r2SCAN+rVV10 gives Ba₆ZrS₈ (Fm3̄m, no. 225) (at 600 K) a cubic forces at classical thermal displacements percent of harmonic of 27, a four phonon percent of heat carrying phonons scattering of 9 and a tunnelling percent of conductivity of 14.